First-principles data

Crystal, Space group, Method, Shortest Cu–Ge distance [angstrom], Shortest Au–Ge distance [angstrom], Shortest Sr–Ge distance [angstrom]
Sr2Cu3AuGe4 (strontium copper gold germanide), "P-4m2, #115", r²SCAN, 2.46, 2.57, 3.27